Simulation summary

crystal	functional	d(Hf–N) at the transition state for the bond being cleaved [Å]	magnitude of the imaginary vibrational wavenumber at the saddle point, slab kept rigid [cm⁻¹]	net adsorbate charge at the transition state from Bader analysis [e]	zero-point energy contribution to the forward activation barrier [eV]
scission of surface-bound Hf(NH3)F3 into surface-bound HfF3 and NH3 on the Hf/N termination of HfN(100)	rev-vdW-DF2	2.52	74	-0.28	0.01